Simulation summary

Task: estimate the r2SCAN result for Ba3Ga4O6(AsO4)2 in P321.
Answer: shear modulus 28 GPa and Young's modulus 77 GPa

Task: estimate the r2SCAN+rVV10 result for AuAgTe4 in P2/c.
Answer: shear modulus 21 GPa and Young's modulus 53 GPa